Simulation summary

We ran r2SCAN+rVV10 on the ligand transfer Cl* + Hacnac → acnac* + HCl (acnac = 4-iminopent-2-en-2-olate), which hands acnac to a top Cu atom (originally bonded to 3 Cl) on CuCl(110) slab (in-plane supercell area: 1.60 nm2) (remark: the product has a lower form; the whole slab distorted, so it may not be the real surface) and found that its O-Cu distance of the newly formed bond in the product is 1.94 Å.